crystal, space group, system, method, remark, result, measured
Li2TlPO4, "I-42m, tetragonal", "ε_[100] = -1.5%, uniaxial", HSE06 hybrid DFT, -, calculated band-gap energy 4.45 eV, -
Ni8Ga, "I4/mmm, tetragonal", -, r2SCAN meta-GGA, -, enthalpy of formation -0.10 eV atom⁻¹, -
In3Al2P3As2, "R3m, rhombohedral", pressurized to 1.5 GPa, PBE0, without LO-TO splitting, ω_max(Γ) 453 1/cm, -
SrCa2Zn2Ga2, R-3m, -, optB88-vdW, -, density of states within about 0.2 eV of the Fermi energy 0.396 states/eV per atom, -
Sr2PdPtGe6, "Amm2, orthorhombic", -, DFT-LDA, -, volume per atom 19.9 Å³ per atom, -
TiMoRu, "P4/nmm, tetragonal", -, r2SCAN meta-GGA, -, enthalpy of formation -0.28 eV atom⁻¹, -
HfZrTi2Si4, "Pm, monoclinic", -, HSE06 hybrid DFT, -, enthalpy of formation -0.88 eV atom⁻¹, -
In2Ga2TiN5, "R3m, rhombohedral", -, PET-OMat-S (machine-learned potential), -, lowest optical-branch frequency at the BZ center (negative for an imaginary mode) 54.75 1/cm, -
LaSc2In, "P4/mmm, tetragonal", -, MACE-MPA-0 (machine-learned potential), -, enthalpy of formation -0.21 eV atom⁻¹, -
Hf2CuPdAl2, "C2/m, monoclinic", -, GGA-PBEsol, without LO-TO splitting, ω_max(Γ) 443 1/cm, -
CsAuF6, "R-3m, rhombohedral", "+1% biaxial strain in (0001), no Poisson relaxation", HSE06 hybrid DFT, -, calculated E_g^dir 4.765 eV, -
stannite Ag2CdSnSe4, -, +4.5% equibiaxial strain in (110), GGA-PBEsol, -, volume per atom 28.4 Å³ per atom, -
Ba2LiCu, P4/mmm, -, r2SCAN+D3(BJ), -, enthalpy of formation 0.08 eV atom⁻¹, -
FrYSe2, R-3m, -1.6% uniaxial strain along [11-20], PET-MAD-S 1.6 (machine-learned potential), -, volume per atom 33.6 Å³ per atom, -
MgCdSnS3, "P3m1, trigonal", -, HSE06 hybrid DFT, -, calculated E_g^dir 1.759 eV, -
Fe6SiGe2, "P-62m, hexagonal", -, r2SCAN meta-GGA, without LO-TO splitting, ω_max(Γ) 444 1/cm, -
Te2Se, "Pnnm, orthorhombic", -, DFT-LDA, -, calculated band-gap energy 0.24 eV, -
LiGeNO, "Pmmn, orthorhombic", -, r2SCAN meta-GGA, -, ρ 5.255 g/cm^3; avg. NN distance r_NN 1.975 angstrom; a-axis length 2.874 angstrom; b lattice parameter 4.019 angstrom; c lattice constant 5.996 angstrom; mean Ge-site bond distance (CN = 6) 1.982 angstrom, -
BaRhPO6, "P312, trigonal", -, mBJ, -, highest spin moment of any atom 1.080 Bohr magnetons, -
Sc2Co4BCSi2, "Amm2, orthorhombic", -, HISS, -, B_0 220 GPa, -
PbZn3SeTe3, "Pmm2, orthorhombic", -, r2SCAN meta-GGA, -, CBM effective mass 0.26 mₑ, -
Rb2InBiBr6, "R3, rhombohedral", -, r2SCAN meta-GGA, -, CBM effective mass 0.43 mₑ, -
ZrPt2S5Se, "Cm, monoclinic", -, r2SCAN+rVV10, -, volume per atom 21.6 Å³ per atom, -
CaWSe4, "I41/a, tetragonal", -, r2SCAN meta-GGA, doubtful, ⟨ε_∞⟩ 7.603; static refractive index n(0) averaged over directions 2.757, -
CsCdAs, P4/nmm, -, PET-MAD-S 1.6 (machine-learned potential), -, lowest optical-branch frequency at the BZ center (negative for an imaginary mode) 54.13 1/cm, -
CsSiS3, "P-1, triclinic", "ε_[100] = +1.5%, uniaxial", HSE06+BSE, -, electron–hole binding energy of the lowest direct excitonic state 0.859 eV; refractive index at 589 nm including excitonic effects 2.345, -
OsP4, "C2221, orthorhombic", -, DFT-LDA, -, calculated band-gap energy 0.61 eV, "OsP4 (r, CdP4 type, P21/c): band gap 0.4 eV (powder, 300 to 500 K, thermal gap, twice the resistivity activation energy, resistivity vs temperature)"
Zr2As, "I4/mmm, tetragonal", "ε_[001] = +1%, uniaxial", r2SCAN meta-GGA, -, volume per atom 19.8 Å³ per atom, -
Ag2ZnPbS4, "I-4, tetragonal", -0.5% equibiaxial strain in (001), r2SCAN meta-GGA, -, strain component in the direction normal to (001) 0.758 %, -
SnN, P-62m, -, DFT-LDA, -, volume per atom 14.4 Å³ per atom, -
Ga2AlAs3, "P3m1, trigonal", -, r2SCAN meta-GGA, -, a-axis length 4.010 angstrom; c lattice constant 9.819 angstrom; ρ 4.750 g/cm^3; avg. NN distance r_NN 2.453 angstrom; shortest As–neighbor distance in the first coordination shell 2.451 angstrom; longest As–neighbour distance in the first coordination sphere 2.460 angstrom, -
GaAl2As3, "P31m, trigonal", -, PBEsol+D3, -, CBM effective mass 0.10 mₑ, -